Calculated properties

| compound | symmetry | functional | result |
|---|---|---|---|
| Ga4AlAsPSb3 | P1 | GGA-PBE | average nearest-neighbor distance around P (CN = 4) 2.440 angstrom |
| AlGa₃In₂AsP₅ | Cm | GGA-PBEsol | average nearest-neighbor distance around P (CN = 4) 2.424 angstrom; average nearest-neighbor distance around As (CN = 4) 2.500 angstrom |
| In2Ga4As3P3 | Cm | r2SCAN meta-GGA | average nearest-neighbor distance around P (CN = 4) 2.430 angstrom; average nearest-neighbor distance around As (CN = 4) 2.518 angstrom |
| AlGa₄P₄N | Cm | GGA-PBE | average nearest-neighbor distance around P (CN = 4) 2.365 angstrom; average nearest-neighbor distance around N (CN = 4) 2.080 angstrom |
| Be₂CaAsP | C2/m | GGA-PBE | average nearest-neighbor distance around P (CN = 4) 2.251 angstrom; average nearest-neighbor distance around As (CN = 4) 2.324 angstrom |
| CdAsP | I2₁2₁2₁ | r2SCAN meta-GGA | average nearest-neighbor distance around P (CN = 4) 2.475 angstrom |
| Be₄Ca₂AsP₃ | Cm | GGA-PBE | average nearest-neighbor distance around P (CN = 4) 2.249 angstrom; average nearest-neighbor distance around As (CN = 4) 2.313 angstrom |
| Ga6As3PSb2 | P1 | GGA-PBEsol | average nearest-neighbor distance around P (CN = 4) 2.386 angstrom |
| Al₅GaAs₅P | Pmm2 | GGA-PBE | average nearest-neighbor distance around P (CN = 4) 2.409 angstrom |
| Ga₂In₄As₅P | Cm | r2SCAN meta-GGA | average nearest-neighbor distance around P (CN = 4) 2.499 angstrom; average nearest-neighbor distance around As (CN = 4) 2.582 angstrom |
| MgP2O6 | C2/m | DFT-LDA | average nearest-neighbor distance around P (CN = 4) 1.617 angstrom |
| Pb₂Au₄P₃Sb | Cm | GGA-PBEsol | average nearest-neighbor distance around P (CN = 4) 2.316 angstrom |
| Al₅AsP₂Sb₂ | P1 | GGA-PBE | average nearest-neighbor distance around P (CN = 4) 2.411 angstrom |
| B6N3AsP2 | Cm | GGA-PBEsol | average nearest-neighbor distance around P (CN = 4) 1.898 angstrom; average nearest-neighbor distance around As (CN = 4) 2.008 angstrom |
| Ga₆In₆As₂PSb₉ | P1 | r2SCAN meta-GGA | average nearest-neighbor distance around P (CN = 4) 2.552 angstrom |
| Ga2Al2NAsP2 | Cm | GGA-PBE | average nearest-neighbor distance around P (CN = 4) 2.365 angstrom; average nearest-neighbor distance around As (CN = 4) 2.486 angstrom |